First-principles data

formula, symmetry, case, method, magnetization M [Bohr magnetons per atom]
Co2Ni2Cu, R-3m, "+3% biaxial strain in the (0001) plane, other dimensions held", PBEsol, 0.91
rhombohedral GaSc3Cu2O8, R-3m, (11-20) in-plane biaxial strain of -3%, r2SCAN, 0.14
monoclinic Co2FeMn, P2/m, (010) in-plane biaxial strain of +2.4%, PBEsol, 2.10
cubic Cr4AlCuS8, F-43m, (111) in-plane biaxial strain of +0.5%, PBE, 0.86